According to G0W0@ωB97X-D3(BJ)//ωB97X-D3(BJ), gaseous Si(SiMe3)F2 (name: difluoro(trimethylsilyl)silicon) (remark: not checked against measurements) has a binding energy of occupied level 13, counted from the highest, with levels of like energy grouped of 15.4 eV, a binding energy of occupied level 14, counted from the highest, with levels of like energy grouped of 15.8 eV, a binding energy of occupied level 15, counted from the highest, with levels of like energy grouped of 15.8 eV, a binding energy of occupied level 16, counted from the highest, with levels of like energy grouped of 16.2 eV, a binding energy of occupied level 17, counted from the highest, with levels of like energy grouped of 16.5 eV and a binding energy of occupied level 18, counted from the highest, with levels of like energy grouped of 16.7 eV.
According to PBEsol ΔSCF on r²SCAN+rVV10 geometries, a surface Ti atom (bonded to 5 O, and to C of the adsorbate; 1.5 Å below the adsorbate-free surface's top heavy atom) beside intact adsorbed 1,3-dimethylimidazol-2-ylidene on hydroxylated anatase TiO2(001) surface (4.7 terminal OH/nm²) (0.78 nm⁻² coverage) (remark: the real surface's full reconstruction is left out; at best metastable, as a reacted form is lower; less sure for a transition metal in a compound) has a Ti 2p3/2 core-level shift with respect to the substrate line of -0.14 eV.
At the r²SCAN molecular dynamics level, one impact of a neutral 25 eV Cl atom on fluorinated m-HfO2(-111) (18.3 F/nm²) (perpendicular incidence, target point 0.1 Å from the highest Hf, line 0.54 Å from F lying 1.8 Å above the top and 0.10 Å from Hf lying at the top, substrate at 0 K, depth zero at the host's highest atom and negative above it) (remark: one trajectory, not a mean) shows a shortest projectile–atom distance in the 35 fs snapshot of 2.09 Å, a shortest projectile–atom distance in the 48.3 fs snapshot of 2.15 Å, a shortest projectile–atom distance in the 79.5 fs snapshot of 2.59 Å, a shortest projectile–atom distance in the 123.1 fs snapshot of 2.33 Å, a shortest projectile–atom distance in the 149 fs snapshot of 2.34 Å and a shortest projectile–atom distance in the 221 fs snapshot of 2.34 Å.
According to PBEsol on HSE06 geometries, an O vacancy with added F (charge +1; 1.8 Å into the amorphous HfO2 from the interface; nearest its centre are F at 0.0 Å, Hf at 2.2 Å and Hf at 2.2 Å) in a stack of a-HfO2 on a-InGaZn4O7 (remark: atoms' shifts narrowly missed their lab check; one small model of the interface) has a defect-induced O 1s XPS binding energy shift in the initial-state approximation for the one atom of the higher-valued of 2 types located 2.6 Å from the center of the defect of 0.26 eV, a defect-induced initial-state Ga 2p core-level shift for one atom 2.7 Å from the defect center of 0.20 eV, a defect-induced initial-state O 1s core-level shift for one atom 2.7 Å from the defect center of 0.12 eV, a defect-induced initial-state O 1s core-level shift for one atom 2.9 Å from the defect center of 0.02 eV, a defect-induced initial-state O 1s core-level shift for one atom 3.1 Å from the defect center of 0.13 eV and a defect-induced initial-state Zn 2p core-level shift for one atom 3.1 Å from the defect center of 0.21 eV.
At the rev-vdW-DF2 level, the reaction CoCp2* → Co(Cp)* + (Cp)* on Co/Si-terminated CoSi(100) (remark: this method missed its lab check; the path may rise further; only an estimate, as no saddle converged) shows a barrier height from the adsorbed reactant to the transition state of 1.27 eV and an ETS relative to the gas-phase reactant of -0.13 eV.
According to PBEsol on HSE06 geometries, Cd on Al's site in wurtzite AlN [P63mc] (charge +1, spin 1, about C1 symmetry, nucleus: Al with 4 N at 1.87 to 1.89 Å, 1.89 Å from the atom with the most spin, the lower in isotropic coupling's size of 2 such) (remark: the isotropic part lacks core polarization) has an isotropic hyperfine parameter a for ²⁷Al of -7.93 MHz and an axial part b of the aluminum-27 hyperfine interaction (A∥ = A_iso + 2b) of 0.20 MHz.
At the r²SCAN with half a core hole level, an O atom (neighbours Ga at 1.78 Å (which has 4 O), Ga at 1.98 Å (5 O), In at 2.11 Å (6 O)) in amorphous In-Ga oxide (In:Ga = 1:5) (defect-free, quenched sample 3, 1 eV broadening, energy scale calibrated to ZnO's measured peak) (remark: not checked against measurements; a learned potential made the glass) shows an O K-edge XANES peak height (absolute cross section, peak 1 of 4) of 1.18 Mb, a maximum cross-section σ_max of O K-edge absorption peak 2 of 4 of 0.92 Mb, an O K-edge absorption cross section at the 3rd of 4 peaks of 0.80 Mb and an O K-edge XAS peak cross-section (peak 4 of 4) of 0.52 Mb.
At the RPBE level, diffusion of the pair of substitutional Pd and a vacancy on Ni sites along the Σ5 (310)[001] symmetric tilt grain boundary in CsCl-type NiAl (remark: not checked against measurements) shows a segregation energy of the defect from the NiAl lattice interior (negative = trapped at the boundary) of -0.69 eV.
According to HSE06 (relaxed in HSE06), V_O in a-In-Sb-O (In:Sb = 5:1) (averaged over sites) (remark: a learned potential made the glass; not checked against measurements) has a lowest single-hop migration barrier of the vacancy in charge state +2 of 0.54 eV.
According to RPBE//rev-vdW-DF2, the reaction HCOOH* → COOH* + H* on Rh(111) precovered with 1.3 hfac per nm² (1.57 nm² cell, hfac: hexafluoroacetylacetonate) has a barrier height from the adsorbed reactant to the transition state of 0.56 eV and a transition-state energy relative to the separately adsorbed products of 1.01 eV.
At the r²SCAN+rVV10 level, a shorted MIM capacitor with a wurtzite AlN(0001) dielectric and Pt(111) electrodes (8 cation planes thick, fcc Pt strained to fit the film, abrupt single-domain model, with 1/3 N removed and 1/3 O added for each outermost cation at its top interface, polarized away from the top interface, at the interface that the polarization points toward) (remark: not checked against measurements; an electrode reconstructed) shows an areal number density of film Al to electrode Pt contacts of 28.0 per nm², a shortest Al(film)–Pt(electrode) distance of 2.48 Å and an average Al(film)–Pt(electrode) contact distance of 2.74 Å.
At the ωB97X-D3(BJ) level, the reactant complex of the gas-phase insertion PtCl2(CO)2 + SiHCl → Pt(SiHCl2)Cl(CO)2 (singlet) shows a S_rel (298 K, 1 bar, separated reactants as zero) of -160.5 J/(mol K) and a total Hirshfeld charge of the reactant 1 fragment of 0.26 e.
According to r²SCAN, gallium interstitial in amorphous HfO2 (cell average, taking the minimum-energy configuration from each cell) (remark: not checked against measurements; a learned potential made the glass) has a (3+/+) level relative to the valence band maximum of 2.83 eV.
According to RPBE//rev-vdW-DF2, N2 adsorbed on C2H5-precovered Ru(0001) with 4.9 C2H5 per nm² (A = 1.02 nm²) (remark: the same calculation in rev-vdW-DF2 missed its lab check on clean surfaces; the layer has a lower arrangement that the search missed; the search may have missed a lower arrangement of the layer) has an adsorption energy, with more negative values meaning stronger binding of -0.03 eV and a coverage-induced change in adsorption energy from the clean surface (positive if weaker) of 0.28 eV.
According to r²SCAN+rVV10, the band of the antisymmetric deformation of CH3 bonded to O (6 modes per cell) at the reacting site after the step Si-H* + Hf(OMe)4 → Si-Hf(OMe)3* + MeOH on H-terminated Si(100)-(2×1) (one H per dimer atom) (simulation cell of 1.2 nm²) (remark: the product may have lower forms) has a lowest harmonic frequency in the band of 1480 cm⁻¹ and a harmonic vibrational frequency of the band's highest mode of 1486 cm⁻¹.
At the LDA level, layered hexagonal AlN alloyed with Be and Ti (12.5% and 12.5% of the cation sublattice, respectively), flat layers imposed (no applied stress, one SQS realization with cell contents Al36Be6Ti6N48) (remark: not checked against measurements) shows an energy relative to the wurtzite phase of 109.2 meV per formula unit.